Within r2SCAN meta-GGA, Co solute at the Σ3 (111)[1$\bar{1}$0] STGB in fcc Ir (substituting for Ir 2.2 Å from the boundary plane, one solute atom per 0.77 nm²) (remark: this method missed its lab check) is found to have a segregation energy ΔE$_{seg}$ from a bulk Ir substitutional site (negative if bound) of -0.09 eV.